Calculated properties

At the r²SCAN+rVV10 with HSE06 band edges level, Ti (0001) on a BaSnO3 (100) substrate, lattice match 2 (remark: this method failed a lab check: a barrier's change between two metals on one substrate) shows an n-type barrier height of -0.756 eV and a p-type barrier height of 3.34 eV.

According to r²SCAN+rVV10 with HSE06 band edges, Ta2C (10-10) on an AlGaN2 (010) [wurtzite (10-10)] substrate (remark: this method failed a lab check: a barrier's change between two metals on one substrate) has an n-type barrier height of 1.82 eV and a p-type barrier height of 2.57 eV.